{"formula": "MgMnIn4S8", "sg": "R3m", "case": "Cl substituting for S (next to 3 In and 1 Mg), 1 in 16", "xc": "SevenNet-l3i5 (machine-learned potential)", "remark": "not the ground state", "substitution energy [eV]": -0.50}
{"formula": "InGaAl2Sb4", "sg": "I-4", "case": "Pb substituting for In, 1 in 5", "xc": "BEEF-vdW", "remark": "doubtful: it includes the strain energy of another functional's geometry", "substitution energy [eV]": 0.87}
{"formula": "ScNbO4", "sg": "Pnc2", "case": "niobium-site antimony (Sb(Nb)), site fraction 1/8", "xc": "vdW-DF-cx", "remark": "doubtful: it includes the strain energy of another functional's geometry", "substitution energy [eV]": 4.65}
{"formula": "ordered Zr0.5Ti0.5O2", "sg": "P2/c", "case": "zirconium-site bismuth (Bi(Zr)), site fraction 1/4", "xc": "PET-OMat-S (machine-learned potential)", "substitution energy [eV]": 7.56}
{"formula": "Cr3Si-type Ti3Pt", "case": "platinum-site yttrium (Y(Pt)), site fraction 1/8", "xc": "SevenNet-0 (machine-learned potential)", "substitution energy [eV]": 4.53}
{"formula": "RbNaMg2P2", "sg": "P4mm", "case": "rubidium-site cesium (Cs(Rb)), site fraction 1/8", "xc": "DFT (PBEsol)", "substitution energy [eV]": 0.05}
{"formula": "L12 TiRh3", "case": "titanium-site chromium (Cr(Ti)), site fraction 1/8", "xc": "BEEF-vdW", "substitution energy [eV]": 2.00}
{"formula": "BiAsSe", "sg": "Pnma", "case": "arsenic-site tellurium (Te(As)), site fraction 1/8", "xc": "PET-MAD-S 1.6 (machine-learned potential)", "substitution energy [eV]": -0.03}